1. AgBS2 (C2/c, #15): BEEF-vdW hole mass (harmonic mean over directions) 0.802 m_e
2. Al2BP2As (I-4m2, #119): mBEEF hole mass (harmonic mean over directions) 0.317 m_e
3. ZrCaAs2O8 (C2/m, #12): r²SCAN (remark: doubtful) hole mass (harmonic mean over directions) 2.424 m_e
4. Au4In4Te7Se (Cm): LDA hole mass (harmonic mean over directions) 0.425 m_e
5. Cs2ReFBr5 (I4mm): r²SCAN (remark: not the ground state; doubtful) hole mass (harmonic mean over directions) 2.971 m_e
6. NbRb3SeSTe2 (Cm, #8): r²SCAN hole mass (harmonic mean over directions) 1.017 m_e, shear modulus (Hill average) 5.39 GPa, Young's modulus (Hill average) 14.27 GPa, energy of mixing from Rb3NbSe2Te2 and Rb3NbS2Te2 in the Fmm2 structure -0.964 meV/atom, Poisson's ratio (Hill average) 0.323, longitudinal speed of sound in a polycrystal 2.352 km/s
7. Fr3KBr4 (Cmmm): GGA-PBEsol (remark: doubtful) hole mass (harmonic mean over directions) 1.218 m_e
8. VRb2Cl3F (Immm, #71): r2SCAN+D3(BJ)-ATM (remark: not the ground state) hole mass (harmonic mean over directions) 2.552 m_e, largest spin moment on one atom 2.400 μB
9. HfSSe (C2/c), sheet, 1 layer: LDA hole mass (harmonic mean over directions) 0.196 m_e
10. Sn2Pb4Te5Se (C2/m, #12): mBJ hole mass (harmonic mean over directions) 0.125 m_e
11. K2Cd2STe2 (C2/m): GGA-PBEsol hole mass (harmonic mean over directions) 0.450 m_e, shear modulus (Hill average) 7.34 GPa, Young's modulus (Hill average) 19.55 GPa, Poisson's ratio (Hill average) 0.331, longitudinal speed of sound in a polycrystal 2.597 km/s, transverse speed of sound in a polycrystal 1.306 km/s
12. In3BP4 (Pmm2): r2SCAN+D3(BJ) hole mass (harmonic mean over directions) 0.175 m_e
13. Al4InN5 (I-4, #82): HISS (remark: doubtful) hole mass (harmonic mean over directions) 0.683 m_e
14. Ag2InYBa2S2Se4 (C2/m, #12): AM05 hole mass (harmonic mean over directions) 0.451 m_e
15. CaSrBa2Te4 (P2/m, #10): LDA hole mass (harmonic mean over directions) 0.358 m_e
16. GaB2P3 (Imm2): r²SCAN hole mass (harmonic mean over directions) 0.270 m_e